Calculated properties

Calculations on C6Ca2PdSi (space group P-6m2) with r²SCAN yield a net magnetization of 0.00 μB/atom.
Calculations on La4Yb (space group R-3m) with DFT-LDA yield a net magnetization of 0.00 μB/atom.
Calculations on Ge2AsP3 (space group Pnma) with r²SCANh yield a net magnetization of 0.00 μB/atom.
Calculations on ThC3 (space group C2/m) with r²SCAN yield a net magnetization of 0.00 μB/atom.
With r²SCAN, we obtain for Ni3Sb (space group I4/mmm) a net magnetization of 0.01 μB/atom.
Calculations on BaIrP2Rh (space group I-4m2) with r²SCAN yield a net magnetization of 0.00 μB/atom.
Calculations on Bi2O4Sr (space group R-3m) with r²SCAN+rVV10 yield a net magnetization of 0.00 μB/atom.
With r²SCAN, we obtain for Cd3Li2Sr (space group P6/mmm) a net magnetization of 0.00 μB/atom.
With r²SCAN+rVV10, we obtain for TiNb4Sb2Te2 (space group C2/m) a net magnetization of 0.00 μB/atom.
With r²SCAN, we obtain for O4Pt3Tl (space group Fm-3m) a net magnetization of 0.00 μB/atom.
With r²SCAN, we obtain for RbInMo2O8 (rubidium indium molybdate) (space group R-3) a net magnetization of 0.00 μB/atom.
With r²SCAN, we obtain for ThRhSi3 (space group I4mm) a net magnetization of 0.00 μB/atom.
With r²SCAN, we obtain for BiTaO4 (bismuth tantalate) (space group C2221) a net magnetization of 0.00 μB/atom.
Calculations on ClHRa (space group P4/nmm) with DFT-LDA yield a net magnetization of 0.00 μB/atom.
With r²SCAN, we obtain for ScSe (space group P63/mmc) a net magnetization of 0.00 μB/atom.
With r²SCAN+rVV10, we obtain for Ba3SrTa2O9 (space group P-3m1) a net magnetization of 0.00 μB/atom.
Calculations on NaP (sodium monophosphide) (space group P212121) with r²SCAN yield a net magnetization of 0.00 μB/atom.
With r²SCAN, we obtain for InRuSc2 (space group P4/mmm) a net magnetization of 0.00 μB/atom.
Calculations on AlGa (space group P4/nmm) with GGA-PBEsol yield a net magnetization of 0.00 μB/atom.
With r²SCAN, we obtain for Na2CO3 (sodium carbonate) (space group C2) a net magnetization of 0.00 μB/atom.
Calculations on KSeO2F (space group Pnma) with r²SCAN+rVV10 yield a net magnetization of 0.00 μB/atom.
Calculations on SnGeF4 (space group C2) with rev-vdW-DF2 yield a net magnetization of 0.00 μB/atom.
With r²SCAN+rVV10, we obtain for KScTe2 (space group R-3m) a net magnetization of 0.00 μB/atom.
With rev-vdW-DF2, we obtain for ThSe2 (thorium diselenide) (space group Amm2) a net magnetization of 0.00 μB/atom.
With r²SCAN, we obtain for NaNO3 (sodium nitrate) (space group Ama2) a net magnetization of 0.00 μB/atom.
Calculations on AlPtSe (space group P21/c) with r²SCAN yield a net magnetization of 0.00 μB/atom.
Calculations on I6Na2Pt (space group Fm-3m) with r²SCAN yield a net magnetization of 0.00 μB/atom.
With HSE, we obtain for hawleyite (cadmium sulfide) a net magnetization of 0.00 μB/atom.
Calculations on B3F12K2Na (space group P-3c1) with r²SCAN+rVV10 yield a net magnetization of 0.00 μB/atom.
Calculations on ClH2SiTl (space group P21/m) with r²SCAN+rVV10 yield a net magnetization of 0.00 μB/atom.
Calculations on MgRbSb (space group P4/nmm) with r²SCAN+rVV10 yield a net magnetization of 0.00 μB/atom.
With r²SCAN+rVV10, we obtain for Na2Se4SiZn (space group I-42m) a net magnetization of 0.00 μB/atom.